Calculated properties

Calculations on CHCHCHCHCHCC* dissociation to CCHCHCHCHCC* + H* at the (110) surface of molybdenum with RPBE//rev-vdW-DF2 yield an E<sub>a</sub> from the adsorbed reactant of 0.55 eV.
With rev-vdW-DF2, we obtain for the reaction CH2CHC* → CHCHC* + H* on Si/Ti-terminated C54-TiSi2(131) (axes a < b < c) (remark: this method missed its lab check; the barrier may be too low, as DFT didn't follow the whole path) an E<sub>a</sub> from the adsorbed reactant of 0.99 eV.
With rev-vdW-DF2, we obtain for the breakup of a C6 chain into CCCCC and atomic carbon (all adsorbed) on the (111) face of rhodium (chain-C6: a chain of bare carbon atoms) (remark: this method missed its lab check) an E<sub>a</sub> from the adsorbed reactant of 1.20 eV.
With optB88-vdW//rev-vdW-DF2, we obtain for the reaction Ti(N(CH3)2)2(HCl)(NH2)Cl* → Ti(N(CH3)2)2(NH2)Cl* + HCl* on N/Ti-terminated TiN(100) (remark: the same calculation in rev-vdW-DF2 missed its lab check; freeing the products takes more than this barrier; only an estimate, as no saddle converged; a reactant or product has no intact minimum) an E<sub>a</sub> from the adsorbed reactant of 0.18 eV.
Calculations on the reaction CH3C(CH2)CHC(CH3)CH2O* → dmpd* + O* on Ru(0001) (dmpd: 2,4-dimethylpentadienyl) with r2SCAN+rVV10//rev-vdW-DF2 (remark: the same calculation in rev-vdW-DF2 missed its lab check) yield an E<sub>a</sub> from the adsorbed reactant of 0.83 eV.
Calculations on the reaction Ti(C2H4)Br3* → TiBr3* + C2H4* on Al-terminated Al3Ti(110) with r2SCAN+rVV10//rev-vdW-DF2 (remark: the same calculation in rev-vdW-DF2 missed its lab check; may include the slab's own magnetism) yield an E<sub>a</sub> from the adsorbed reactant of 0.54 eV.
Calculations on AlH(CH<sub>3</sub>)Cl(ads) → Al(CH<sub>3</sub>)Cl(ads) + H(ads) on Al-terminated Al<sub>3</sub>Ta(110) with RPBE//rev-vdW-DF2 (remark: the top lies below the separated reactants or products) yield an E<sub>a</sub> from the adsorbed reactant of 0.45 eV and an E<sub>TS</sub> relative to the gas-phase reactant of -0.88 eV.
With r2SCAN+rVV10//rev-vdW-DF2, we obtain for the reaction CH2CHCH* → CHCHCH* + H* on Si-terminated TaSi2(10-12) (remark: the same calculation in rev-vdW-DF2 missed its lab check) an E<sub>a</sub> from the adsorbed reactant of 0.72 eV.
Calculations on CF<sub>3</sub>C(O)<sub>2</sub>CHC(CF<sub>3</sub>)O(ads) → CHC(CF<sub>3</sub>)O(ads) + CF<sub>3</sub>C(O)O(ads) on Ir(111) with r2SCAN+rVV10//rev-vdW-DF2 (remark: the same calculation in rev-vdW-DF2 missed its lab check) yield an E<sub>a</sub> from the adsorbed reactant of 0.18 eV.
With optB88-vdW//rev-vdW-DF2, we obtain for the reaction CH2CCHCC* → CHCCHCC* + H* on Al/Rh-terminated RhAl(110) (remark: the same calculation in rev-vdW-DF2 missed its lab check) an E<sub>a</sub> from the adsorbed reactant of 0.78 eV.
Calculations on Ir(CH<sub>3</sub>C(O)CHC(CH<sub>2</sub>)O)* → Ir* + CH<sub>3</sub>C(O)CHC(CH<sub>2</sub>)O* on IrAl(110) (mixed Al/Ir termination) with r2SCAN+rVV10//rev-vdW-DF2 (remark: the same calculation in rev-vdW-DF2 missed its lab check; an earlier saddle may be higher; the saddle is mainly another motion than the bond's breaking) yield an E<sub>a</sub> from the adsorbed reactant of 1.36 eV.
Calculations on SiCHCH<sub>2</sub>* dissociation to CH<sub>2</sub>CH* + Si* at the (111) surface of copper with optB88-vdW//rev-vdW-DF2 (remark: the same calculation in rev-vdW-DF2 missed its lab check; the saddle has no imaginary mode on a rigid slab) yield an E<sub>a</sub> from the adsorbed reactant of 0.97 eV.
With r2SCAN+rVV10//rev-vdW-DF2, we obtain for the reaction Mo(NH3)Cl4* → Mo(NH2)Cl4* + H* on Mo/N-terminated β-Mo2N(001) (remark: the same calculation in rev-vdW-DF2 missed its lab check; may include the slab's own magnetism) an E<sub>a</sub> from the adsorbed reactant of 1.39 eV.
With optB88-vdW//rev-vdW-DF2, we obtain for the reaction ring-C6* → chain-C6* on Si-terminated MnP-type RhSi(011) (axes b < a < c) (chain-C6: a chain of bare carbon atoms, ring-C6: a ring of bare carbon atoms) (remark: the same calculation in rev-vdW-DF2 missed its lab check) an E<sub>a</sub> from the adsorbed reactant of 0.64 eV.
Calculations on CCN* dissociation into CN* and C* on the Al/Co-terminated CoAl(110) surface with rev-vdW-DF2 (remark: this method missed its lab check) yield an E<sub>a</sub> from the adsorbed reactant of 1.15 eV.
With rev-vdW-DF2, we obtain for the reaction B2* → 2 B* on Al-terminated θ-CuAl2(001) (remark: this method missed its lab check; the saddle has no imaginary mode on a rigid slab; the surface itself rearranges; the barrier may be too low, as DFT didn't follow the whole path) an E<sub>a</sub> from the adsorbed reactant of 0.94 eV.
Calculations on the surface reaction CH<sub>2</sub>CCH_ads → CH<sub>2</sub>C_ads + CH_ads at the Al/Sc-terminated (111) surface of Al<sub>3</sub>Sc with r2SCAN+rVV10//rev-vdW-DF2 (remark: the same calculation in rev-vdW-DF2 missed its lab check) yield an E<sub>a</sub> from the adsorbed reactant of 1.00 eV.
Calculations on the reaction cyclo[CH2CH2CH2CHCH]* → cyclo[CH2CH2CHCHCH]* + H* on Mo/Si-terminated tetragonal MoSi2(110) with r2SCAN+rVV10//rev-vdW-DF2 (remark: the same calculation in rev-vdW-DF2 missed its lab check) yield an E<sub>a</sub> from the adsorbed reactant of 0.67 eV and an E<sub>TS</sub> relative to the gas-phase reactant of -0.66 eV.
Calculations on the reaction CH3C(C)NCCH* → CH3C(C)NC* + CH* on Co/Si-terminated CoSi(100) with optB88-vdW//rev-vdW-DF2 (remark: the same calculation in rev-vdW-DF2 missed its lab check) yield an E<sub>a</sub> from the adsorbed reactant of 1.30 eV.
Calculations on SiH<sub>2</sub>F(ads) → SiH<sub>2</sub>(ads) + F(ads) on Si-terminated NbSi<sub>2</sub>(10-12) with RPBE//rev-vdW-DF2 (remark: the surface itself rearranges) yield an E<sub>a</sub> from the adsorbed reactant of 0.41 eV.
With optB88-vdW//rev-vdW-DF2, we obtain for the reaction SiCl2OC(CH3)(CHC(CH3)(O))* → SiClOC(CH3)(CHC(CH3)(O))* + Cl* on Ni/Si-terminated NiSi(010) (axes b < a < c) (remark: the same calculation in rev-vdW-DF2 missed its lab check) an E<sub>a</sub> from the adsorbed reactant of 0.05 eV.
With RPBE//rev-vdW-DF2, we obtain for the transformation of surface-bound Ta(NH<sub>3</sub>)I<sub>3</sub> into surface-bound Ta(NH<sub>2</sub>)(HI)I<sub>2</sub> on the nitrogen-terminated (10-11) face of epsilon-TaN (remark: only an estimate, as no saddle converged) an E<sub>a</sub> from the adsorbed reactant of 2.32 eV.
With optB88-vdW//rev-vdW-DF2, we obtain for C<sub>2</sub>H<sub>4</sub>* → 2 CH<sub>2</sub>* on Al-terminated RuAl(100) (remark: the same calculation in rev-vdW-DF2 missed its lab check) an E<sub>a</sub> from the adsorbed reactant of 2.13 eV and an E<sub>TS</sub> relative to the gas-phase reactant of 1.11 eV.
Calculations on the reaction Ni(EtCp)2* → Ni(cyclo[C(CHCH3)CHCHCHCH])(EtCp)* + H* on Ni-terminated δ-Ni2Si(100) (axes b < a < c) with r2SCAN+rVV10//rev-vdW-DF2 (remark: the same calculation in rev-vdW-DF2 missed its lab check) yield an E<sub>a</sub> from the adsorbed reactant of 0.62 eV and an E<sub>TS</sub> relative to the gas-phase reactant of -1.39 eV.
With r2SCAN+rVV10//rev-vdW-DF2, we obtain for the elementary step *CH<sub>2</sub>NH<sub>2</sub> → *CH<sub>2</sub>NH + *H over Sc/Si-terminated ScSi(010) (lattice parameters ordered c < a < b) (remark: the same calculation in rev-vdW-DF2 missed its lab check) an E<sub>a</sub> from the adsorbed reactant of 1.14 eV.
Calculations on the reaction IrI3* → IrI2* + I* on Si-terminated IrSi(011) (axes b < a < c) with r2SCAN+rVV10//rev-vdW-DF2 (remark: the same calculation in rev-vdW-DF2 missed its lab check) yield an E<sub>a</sub> from the adsorbed reactant of 0.34 eV.
Calculations on COOH* dissociation to CO<sub>2</sub>* + H* at the (111) surface of platinum with optB88-vdW//rev-vdW-DF2 (remark: the same calculation in rev-vdW-DF2 missed its lab check) yield an E<sub>a</sub> from the adsorbed reactant of 0.71 eV.